[r2SCAN+U] Cu3Ti2Ta2O12 [C2/m]: net magnetic moment μ = 0.00 μ_B/atom